Calculated properties

We ran SOGGA on Al4Co6Ir4NiPt in No. 69 (remark: doubtful: it includes the strain energy of another functional's geometry) and found that its formation enthalpy is -0.30 eV per atom.